We ran r2SCAN on an O atom (bonded to 3 In and 1 Ga; 3.83 Å from the defect) at interstitial H (charge -1; as H on metal; nearest metals Ga at 1.7 Å, In at 2.2 Å, In at 2.8 Å, Ga at 2.9 Å and Ga at 3.1 Å) in amorphous oxide of In and Ga in the atomic ratio 2:1 (remark: such values missed their lab check; a learned potential made the glass; the structure isn't a minimum in HSE06; usually not the lowest form at this charge) and found that its quadrupole coupling C_Q of ¹⁷O is -1.07 MHz and its field-gradient asymmetry η is 0.54. When an O atom (bonded to 1 In and 3 Ga; 2.94 Å from the defect) at an O vacancy (charge 0; the missing O was bonded to 3 Ga and 1 Zn; nearest metals Ga at 1.4 Å, Ga at 1.8 Å, Ga at 2.4 Å, Zn at 2.5 Å and Ga at 3.7 Å) in amorphous 1:4:1 indium-gallium-zinc oxide is calculated with HSE06 on r²SCAN geometries (remark: such values missed their lab check; a learned potential made the glass), the quadrupole coupling C_Q of ¹⁷O is 2.87 MHz. We ran LAK on r²SCAN geometries on an O atom (bonded to 3 Ga; 2.85 Å from the defect) at an O vacancy holding one H (charge +1; as H on metal; the missing O was bonded to 2 Ga and 1 Zn; nearest metals Ga at 1.8 Å, Zn at 2.1 Å, Ga at 2.8 Å, Zn at 2.9 Å and Ga at 3.2 Å) in amorphous Ga-Zn oxide (Ga:Zn = 1:1) (remark: such values missed their lab check; a learned potential made the glass) and found that its quadrupole coupling C_Q of ¹⁷O is 5.16 MHz. When an O atom (bonded to 2 In and 1 Ga; 3.87 Å from the defect) at an O vacancy (charge 0; the missing O was bonded to 3 Ga; nearest metals Ga at 1.6 Å, Ga at 2.0 Å, Ga at 2.1 Å, In at 3.3 Å and Ga at 3.4 Å) in amorphous oxide of In and Ga in the atomic ratio 1:2 is calculated with r2SCAN (remark: such values missed their lab check; a learned potential made the glass; includes a lasting rearrangement of the glass; the sign means little, as η is near 1), the quadrupole coupling C_Q of ¹⁷O is 4.01 MHz and the field-gradient asymmetry η is 0.93. We ran r2SCAN on an O atom (bonded to 1 In, 1 Ga and 1 Zn; 3.11 Å from the defect) at an O vacancy holding two H (charge 0; as two H on metals; the missing O was bonded to 1 In, 2 Ga and 1 Zn; nearest metals Ga at 2.0 Å, Ga at 2.2 Å, In at 2.3 Å, Zn at 2.8 Å and Ga at 3.4 Å) in amorphous 2:3:1 indium-gallium-zinc oxide (remark: such values missed their lab check; a learned potential made the glass) and found that its quadrupole coupling C_Q of ¹⁷O is 4.51 MHz and its field-gradient asymmetry η is 0.14. We ran LAK on r²SCAN geometries on an O atom (neighbours Ga at 1.81 Å (which has 4 O), Zn at 1.87 Å (3 O), In at 2.08 Å (5 O); 2.71 Å from the defect) at an O vacancy (charge 0; the missing O was bonded to 1 In, 1 Ga and 1 Zn; nearest metals Ga at 1.7 Å, In at 1.8 Å, Zn at 1.9 Å, Ga at 3.7 Å and In at 4.0 Å) in amorphous 1:2:1 indium-gallium-zinc oxide (remark: such values missed their lab check; a learned potential made the glass) and found that its quadrupole coupling C_Q of ¹⁷O is 4.90 MHz and its field-gradient asymmetry η is 0.76. When an O atom (bonded to 2 Ga and 1 Zn; 3.45 Å from the defect) at interstitial H (charge -1; as a hydroxyl; nearest metals Ga at 2.5 Å, Zn at 2.5 Å, Zn at 2.5 Å, Zn at 2.6 Å and Ga at 2.7 Å) in amorphous oxide of Ga and Zn in the atomic ratio 2:1 is calculated with r2SCAN (remark: such values missed their lab check; a learned potential made the glass; metals trap two of the electrons; includes a lasting rearrangement of the glass), the quadrupole coupling C_Q of ¹⁷O is 5.35 MHz and the field-gradient asymmetry η is 0.57. We ran r2SCAN on an O atom (bonded to 1 In and 2 Zn; to 1 In and 3 Zn without the defect; 2.95 Å from the defect) at an O vacancy with one H 3.5 Å away (charge -1; as H on metal; the missing O was bonded to 1 In and 3 Zn; the metals nearest to the vacant site are Zn at 1.5 Å, Zn at 2.0 Å, Zn at 2.1 Å, In at 2.1 Å and In at 3.5 Å) in amorphous In-Zn oxide (In:Zn = 1:3) (remark: such values missed their lab check; a learned potential made the glass; it may ionize in a larger cell; metals trap two of the electrons, and in HSE06 such forms are almost never as stable as charge +1) and found that its quadrupole coupling C_Q of ¹⁷O is -2.97 MHz and its field-gradient asymmetry η is 0.82. When an O atom (bonded to 3 Ga at 1.84 to 2.10 Å) (the higher in coupling of 2 such) in amorphous Ga$_2$O$_3$ (defect-free, quenched sample 7) is calculated with LAK on r²SCAN geometries (remark: such values missed their lab check; a learned potential made the glass), the quadrupole coupling C_Q of ¹⁷O is 5.55 MHz. When an O atom (bonded to 2 In and 2 Zn; 3.22 Å from the defect) at interstitial H (charge +1; as a hydroxyl; nearest metals Zn at 2.4 Å, Zn at 2.4 Å, Zn at 2.5 Å, Ga at 2.6 Å and Zn at 2.6 Å) in amorphous 1:3:6 indium-gallium-zinc oxide is calculated with r2SCAN (remark: such values missed their lab check; a learned potential made the glass), the quadrupole coupling C_Q of ¹⁷O is -3.10 MHz and the field-gradient asymmetry η is 0.82. We ran r2SCAN on an O atom (bonded to 1 In and 3 Zn; 3.43 Å from the defect) at an O vacancy (charge +2; the missing O was bonded to 3 In and 1 Zn; nearest metals In at 2.3 Å, Zn at 2.4 Å, In at 2.7 Å, In at 2.8 Å and In at 3.0 Å) in amorphous In-Zn oxide (In:Zn = 2:1) (remark: such values missed their lab check; a learned potential made the glass; includes a lasting rearrangement of the glass) and found that its quadrupole coupling C_Q of ¹⁷O is 1.98 MHz and its field-gradient asymmetry η is 0.59. We ran HSE06 on r²SCAN geometries on an O atom (bonded to 1 In and 3 Zn; 3.42 Å from the defect) at interstitial H (charge -1; as a hydroxyl; nearest metals Zn at 2.2 Å, Zn at 2.4 Å, Zn at 2.5 Å, Zn at 2.5 Å and Zn at 2.6 Å) in amorphous oxide of In and Zn in the atomic ratio 1:2 (remark: such values missed their lab check; a learned potential made the glass; it may ionize in a larger cell; metals trap two of the electrons, and in HSE06 such forms are almost never as stable as charge +1; includes a lasting rearrangement of the glass) and found that its quadrupole coupling C_Q of ¹⁷O is -2.57 MHz. When an O atom (bonded to 1 Ga and 2 Zn; 1.67 Å from the defect) at interstitial H (charge +1; as a hydroxyl; nearest metals Zn at 2.4 Å, Ga at 2.4 Å, Zn at 2.5 Å, Zn at 2.7 Å and Ga at 2.9 Å) in amorphous oxide of Ga and Zn in the atomic ratio 1:2 is calculated with LAK on r²SCAN geometries (remark: such values missed their lab check; a learned potential made the glass; the sign means little, as η is near 1), the quadrupole coupling C_Q of ¹⁷O is -2.37 MHz. When an O atom (bonded to 3 Ga; 3.52 Å from the defect) at an O vacancy holding two H (charge 0; as two H on metals; the missing O was bonded to 3 Ga; nearest metals Ga at 1.7 Å, Ga at 1.9 Å, Ga at 2.1 Å, Zn at 2.9 Å and Ga at 3.0 Å) in amorphous Ga-Zn oxide (Ga:Zn = 5:1) is calculated with LAK on r²SCAN geometries (remark: such values missed their lab check; a learned potential made the glass), the quadrupole coupling C_Q of ¹⁷O is 3.37 MHz. We ran r2SCAN on an O atom (bonded to 2 Ga and 1 Zn; 3.05 Å from the defect) at an O vacancy holding one H (charge +1; as H on metal; the missing O was bonded to 1 Ga and 3 Zn; nearest metals Ga at 1.8 Å, Zn at 2.0 Å, Zn at 2.5 Å, Zn at 2.7 Å and Ga at 3.2 Å) in amorphous oxide of Ga and Zn in the atomic ratio 1:5 (remark: such values missed their lab check; a learned potential made the glass) and found that its quadrupole coupling C_Q of ¹⁷O is 4.71 MHz and its field-gradient asymmetry η is 0.64. When an O atom (bonded to 2 In and 1 Ga at 1.80 to 2.34 Å) in amorphous oxide of In and Ga in the atomic ratio 3:1 (defect-free, quenched sample 5) is calculated with LAK on r²SCAN geometries (remark: such values missed their lab check; a learned potential made the glass; the sign means little, as η is near 1), the quadrupole coupling C_Q of ¹⁷O is 3.23 MHz. We ran r2SCAN on an O atom (bonded to 1 In, 1 Ga and 2 Zn; 3.70 Å from the defect) at interstitial H (charge +1; as a hydroxyl; nearest metals Zn at 2.5 Å, In at 2.7 Å, Zn at 2.7 Å, In at 2.8 Å and In at 3.5 Å) in amorphous In-Ga-Zn oxide (In:Ga:Zn = 2:1:2) (remark: such values missed their lab check; a learned potential made the glass; includes a lasting rearrangement of the glass) and found that its quadrupole coupling C_Q of ¹⁷O is -2.11 MHz and its field-gradient asymmetry η is 0.68. We ran LAK on r²SCAN geometries on an O atom (of a hydroxyl; neighbours Zn at 1.96 Å (which has 5 O), Zn at 2.03 Å (4 O), In at 2.56 Å (4 O); H at 0.974 Å; 0.97 Å from the defect) at interstitial H (charge -1; as a hydroxyl; nearest metals Zn at 2.4 Å, Zn at 2.4 Å, Zn at 2.4 Å, Ga at 2.6 Å and In at 2.7 Å) in amorphous 1:3:2 indium-gallium-zinc oxide (remark: such values missed their lab check; a learned potential made the glass; metals trap two of the electrons, and in HSE06 such forms are almost never as stable as charge +1; includes a lasting rearrangement of the glass) and found that its quadrupole coupling C_Q of ¹⁷O is -6.73 MHz and its field-gradient asymmetry η is 0.58. When an O atom (bonded to 1 In and 2 Ga; 3.09 Å from the defect) at interstitial H (charge +1; as a hydroxyl; nearest metals Ga at 2.5 Å, In at 2.7 Å, In at 2.7 Å, Ga at 2.8 Å and In at 3.1 Å) in amorphous In-Ga oxide (In:Ga = 1:1) is calculated with r2SCAN (remark: such values missed their lab check; a learned potential made the glass), the quadrupole coupling C_Q of ¹⁷O is 5.11 MHz and the field-gradient asymmetry η is 0.84. We ran r2SCAN on an O atom (bonded to 3 Ga; 2.56 Å from the defect) at an O vacancy holding one H (charge -1; as H on metal; the missing O was bonded to 3 Ga; nearest metals Ga at 1.8 Å, Ga at 1.8 Å, Ga at 2.0 Å, Ga at 3.3 Å and Ga at 3.6 Å) in amorphous In-Ga oxide (In:Ga = 1:5) (remark: such values missed their lab check; a learned potential made the glass; metals trap two of the electrons, and in HSE06 such forms are almost never as stable as charge +1) and found that its quadrupole coupling C_Q of ¹⁷O is 5.71 MHz and its field-gradient asymmetry η is 0.28. We ran LAK on r²SCAN geometries on an O atom (bonded to 2 In and 2 Zn; 3.59 Å from the defect) at an O vacancy with one H 4.6 Å away (charge +1; as H on metal; the missing O was bonded to 1 In and 3 Zn; the metals nearest to the vacant site are Zn at 1.9 Å, Zn at 2.3 Å, In at 2.6 Å, Zn at 2.9 Å and Ga at 3.2 Å) in amorphous InGaZnO4 (cooled at 270 K/ps) (remark: such values missed their lab check; a learned potential made the glass; includes a lasting rearrangement of the glass) and found that its quadrupole coupling C_Q of ¹⁷O is -1.82 MHz. When an O atom (bonded to 2 In and 1 Zn at 1.85 to 2.04 Å) in amorphous In-Zn oxide (In:Zn = 5:1) (defect-free, quenched sample 4) is calculated with r²SCAN with semicore states (remark: such values missed their lab check; a learned potential made the glass), the quadrupole coupling C_Q of ¹⁷O is 5.06 MHz. When an O atom (bonded to 2 In and 2 Zn; 2.95 Å from the defect) at an O vacancy (charge +2; the missing O was bonded to 3 In and 1 Zn; nearest metals In at 2.2 Å, In at 2.4 Å, Zn at 2.7 Å, In at 2.7 Å and Zn at 2.9 Å) in amorphous 3:1:1 indium-gallium-zinc oxide is calculated with LAK on r²SCAN geometries (remark: such values missed their lab check; a learned potential made the glass), the quadrupole coupling C_Q of ¹⁷O is 3.22 MHz.